Simulation summary

Q: What does DFT-HSE06 give for a substitutional Au dopant paired with a substitutional Se dopant in Si (elemental silicon) (charge +2, spin 1/2, about Cs symmetry, nucleus: Au with 3 Si at 2.41 to 2.43 Å and 1 Se at 2.71 Å, part of the defect, 2.41 Å from the atom with the most spin) (remark: transition-metal guests' couplings missed their lab check)?
A: The principal component of the ¹⁹⁷Au HFC tensor with the smallest absolute value is -7.72 MHz, the intermediate-magnitude principal value of the ¹⁹⁷Au hyperfine tensor is -63.3 MHz, the largest-magnitude principal value of the ¹⁹⁷Au hyperfine tensor is -68.0 MHz and the core-polarization contribution to the isotropic ¹⁹⁷Au hyperfine coupling is -2.27 MHz.